DFT results

| Formula | Space group | System | Method | Remark | Result |
|---|---|---|---|---|---|
| InMgZr2 | Cmmm, no. 65 | - | AM05 | - | electronic density of states near the Fermi level (within about 0.2 eV) 0.811 states/eV per atom; Fermi-surface average of vF 3.332 10⁵ m/s |
| Al3Ti4 | P6/mmm, no. 191 | - | PBEsol | - | c33 235.8 GPa; c44 90.39 GPa; Voigt-Reuss-Hill Poisson ratio ν_VRH 0.185; polycrystalline longitudinal sound velocity 7.885 km/s; transverse sound velocity vt of the polycrystalline aggregate 4.903 km/s; Debye temperature derived from elastic moduli 639.9 K |
| SnPbAg2Cl6 | R3, no. 146 | - | PET-MAD-S 1.6 (machine-learned potential) | - | polycrystalline shear modulus in the Voigt-Reuss-Hill approximation 2.74 GPa; isotropic Young's modulus in the Voigt–Reuss–Hill (VRH) scheme 7.88 GPa; c11 29.52 GPa; c12 25.97 GPa; c13 17.95 GPa; c33 19.27 GPa |
| Rh2MgCaGe2 | P-3m1, no. 164 | - | PBEsol+DMFT | - | calculated bandgap energy 0.00 eV |
| ordered In0.4Ga0.2Al0.4Sb | R3m, no. 160 | - | PBEsol | - | atomic volume 31.2 Å³ per atom |
| Ni4PdCo | Cmmm, no. 65 | +1.5% biaxial strain in the (001) plane | EAM (force field) | without LO-TO splitting | highest-frequency Γ mode without LO–TO splitting 290 1/cm |
| TiAl6 | C2/m | - | r2SCAN+SOC | - | calculated bandgap energy 0.00 eV |
| tetraindium triselenide (In4Se3) | R-3m, no. 166 | - | PBEsol | - | ΔEf -0.38 eV/atom |
| Al2Ga5P3Sb4 | R3m, no. 160 | +3% biaxial strain in the (0001) plane | PET-OMAD-S (machine-learned potential) | - | elastic strain energy 16.35 meV/atom; average of the two in-plane principal stresses (tension taken as positive) 3.385 GPa |
| Zn2AuMgSe4 | I-42m, no. 121 | - | HSE06 | - | ΔEf -0.65 eV/atom |
| ordered Mg0.5Cd0.5Se0.25S0.75 | P1, no. 1 | - | PBEsol | - | electron effective mass 0.17 m0 |
| Fe2Pt5Ni | I4/mmm, no. 139 | - | r²SCAN | - | magnetic moment 1.24 μB/atom |
| lithium niobite (LiNbO2) | R3m, no. 160 | - | GW (G0W0 from HSE06) | - | calculated bandgap energy 2.67 eV |
| ordered Ga0.8Al0.2P0.6Sb0.4 | R3m, no. 160 | - | r²SCAN | - | lowest zone-centre optic mode frequency (negative when imaginary) 39.97 1/cm |
| RbSiH2 | C2, no. 5 | - | DD-r2SCANH | - | calculated bandgap energy 4.06 eV |
| NiPtSr | Imma, no. 74 | - | r²SCAN | - | length of lattice vector a 5.287 Å; unit cell dimension b 5.539 Å; cell parameter along the c axis 7.482 Å; calculated density 10.35 g/cm³; mean distance to the closest neighbouring atom 2.802 Å; average distance d_avg from Sr to the 16 nearest atoms 3.185 Å |